Simulation summary

crystal & space group & method & result \\
\hline
Cs4Sn3Br10 & I4/mmm & r2SCAN+rVV10 & mean Bader charge (Cs) 0.88 e; mean Bader charge (Sn) 1.17 e; mean Bader charge (Br) -0.70 e \\
AlNiLa$_{3}$S$_{7}$ & P6$_{3}$ & r2SCAN shifted to the HSE06 gap & refractive index at 589 nm (across c) 2.52; refractive index at 589 nm (along c) 2.55 \\
AlPt$_{12}$Hf$_{3}$ & P4/mmm & r2SCAN & states at the Fermi level per eV per atom of its element (Hf 5d) 0.059; states at the Fermi level per eV per atom of its element (Pt 5d) 0.33; states at the Fermi level per eV per atom of its element (Al 3p) 0.072 \\
LaPt5Si3 & Cmcm & r2SCAN & states at the Fermi level per eV per atom of its element (La 5d) 0.35; states at the Fermi level per eV per atom of its element (La 4f) 0.067; states at the Fermi level per eV per atom of its element (Pt 5d) 0.22; states at the Fermi level per eV per atom of its element (Si 3p) 0.26 \\
In$_{9}$Zn$_{2}$Ca$_{3}$ & Immm & r2SCAN & unscreened plasma energy of free electrons 4.54 eV; least unscreened plasma energy over polarisations 4.35 eV; lowest plasmon 11.41 eV; plasmonic quality −ε1/ε2 at 633 nm 0.36; sunlight absorbed by an opaque piece 30 %; daylight through a 10 nm film 15 % \\
ZnNi$_{4}$La$_{2}$Ge$_{3}$ & P$\bar{4}$m2 & r2SCAN & field gradient Vzz (La) -4.23 ×10²¹ V/m²; field gradient's asymmetry (La) 0.07; quadrupole coupling size (La) 21.1 MHz; highest NQR line (La) 4.51 MHz; field gradient Vzz (Zn) 3.17 ×10²¹ V/m²; field gradient's asymmetry (Zn) 0.00 \\
KNaGe2Br6 & C2/c & r2SCAN+rVV10 & electrons per atom (filled shells, K 3p) 6.0; band centre from the valence band top (filled shells, K 3p) -13.16 eV; electrons per atom (filled shells, Ge 4s) 1.9; band centre from the valence band top (filled shells, Ge 4s) -6.17 eV; electrons per atom (filled shells, Ge 4p) 1.8; electrons per atom (filled shells, Br 4p) 5.4 \\
PtAsSe$_{4}$ & C2/m & r2SCAN+rVV10 & interband ε2 (0.5 eV) 2.8; interband ε2 (0.75 eV) 9.9; interband ε2 (1 eV) 12; interband ε2 (1.25 eV) 14; interband ε2 (1.5 eV) 13; interband ε2 (2 eV) 13 \\
Bi3S4 & R-3m & r2SCAN+rVV10 & mean Bader charge (Bi) 1.19 e; mean Bader charge (S) -0.89 e \\
Rh$_{3}$Sc$_{3}$Ge$_{2}$Si & P$\bar{6}$2m & r2SCAN & wavelength (dip in reflectance) 500 nm; reflectance (dip in reflectance) 42 % \\
CoTeCl & C2/m & HSE06 & calculated band gap 1.6 eV \\
Cs4PtAs2 & R-3m & r2SCAN+rVV10 & electron mass (in the ab plane) 2.7 m_e; electron mass (along c) 1.1 m_e \\
AcPb$_{2}$KCl$_{8}$ & Pmmm & r2SCAN+rVV10 shifted to the HSE06 gap & refractive index at long wavelengths 1.91; electronic permittivity 3.64; refractive index at 589 nm 1.95; birefringence at long wavelengths 0.007; birefringence at 589 nm 0.007; Abbe number 27 \\
C$_{18}$H$_{12}$BrN$_{5}$O & P$\bar{1}$ & r2SCAN+rVV10 shifted to the HSE06 gap & refractive index at long wavelengths 1.82; electronic permittivity 3.31; refractive index at 589 nm 1.87; birefringence at long wavelengths 0.129; birefringence at 589 nm 0.149; Abbe number 20 \\
Dy$_{2}$SmRb$_{3}$Se$_{6}$ & C2/m & r2SCAN+rVV10 & electron density of states mass 1.3 m_e; effective density of conduction states at 300 K 3.8e+19 per cm³; distance to the next conduction band 0.35 eV; hole mass 0.72 m_e; hole density of states mass 1.4 m_e; effective density of valence states at 300 K 4.3e+19 per cm³ \\
CuBa$_{2}$Tl$_{2}$O$_{6}$ & I4/mmm & r2SCAN & elastic constant (C11) 138 GPa; elastic constant (C12) 52.4 GPa; elastic constant (C13) 58.1 GPa; elastic constant (C33) 131 GPa; elastic constant (C44) 39.8 GPa; elastic constant (C66) 48.1 GPa \\